First-principles data

compound	space group	case	measured	functional	remark	result
RhCo	R-3m	(11-20) surface, 7.8 Å film	-	PBE+D2	-	net magnetic moment 1.20 μB/atom
NaTaO3	R-3	-	NaTaO3 (perovskite, Pnma): band gap 4.0 eV (approximate)	r2SCANh	-	calculated band gap 6.00 eV
HgCdSeTe (11-20)	R3m	9.1 Å film	-	PBE	-	surface energy 0.15 J/m2
KF	Fm-3m	(110) surface, 5.6 Å film	-	PBE+D3(BJ)	doubtful: it includes the strain energy of another functional's geometry	surface energy 0.57 J/m2